Computed values

## Mg2Ir2Ga [P4/mbm], neutral Ga-on-Mg antisite, 40-atom cell
vdW-DF-C09 results
density of states within about 0.4 eV of the Fermi level: 0.264 states/eV per atom